Calculated properties

Formula	Symmetry	Case	Theory	Remark	Surface formation energy [J/m2]
GaRu$_2$P(100) slab	P2$_1$	14.3 Å film	PET-OMAD-S (machine-learned potential)	-	2.23
B1 magnesium selenide(110) slab	-	7.8 Å film	LAK	doubtful: it includes the strain energy of another functional's geometry	0.68
bismuth antimonide(010) slab	P2$_1$/m	6.7 Å film	PET-OMat-S (machine-learned potential)	-	0.52
Zn$_4$MgO$_5$(100) slab	I$\bar{4}$	7.2 Å film	DFT-PBEsol	-	1.76
Cu3Au-type Au$_3$Pd(111) slab	-	7.1 Å film	EAM (force field)	-	1.05
rock-salt tin selenide(110) slab	-	14.9 Å film	PET-OMat-S (machine-learned potential)	-	0.30
AuCu3-type ScIn3	Pm-3m	(111) surface, 7.7 Å film	WC	doubtful: it includes the strain energy of another functional's geometry	0.80
wurtzite aluminum nitride(11$\bar{2}$0) slab	-	4.7 Å film	DFT-PBE	-	2.29